Formula & Symmetry & System & Functional & Result \\
\hline
Nb$_5$Se$_4$ & No. 87 & - & GFN1-xTB (tight binding) & density of states within about 0.4 eV of the Fermi energy 1.439 states/eV per atom \\
ThP$_2$S$_6$ & No. 84 & neutral S vacancy ($\mathrm{V_{S}}$) (2-fold site), calculated in a cell of 36 atoms & HSE06 & computed largest gap near E$_F$ 3.090 eV; computed electronic gap between occupied and empty levels 3.090 eV \\